DFT results

| compound | symmetry | theory | V/N [Å³/atom] |
|---|---|---|---|
| RbSr$_2$La$_2$BiCu$_3$O$_{10}$ | P$\bar{1}$ | DFT (r2SCAN) | 15 |
| Sc$_6$B$_8$NF | P3m1 | DFT (r2SCAN) | 11 |
| PbCu$_{16}$Be$_7$Ge$_7$SiTe$_{32}$ | P1 | HSEsol | 25 |
| Zn$_2$ScTi$_2$NbO$_{10}$ | Pbcm | DFT (r2SCAN) | 12 |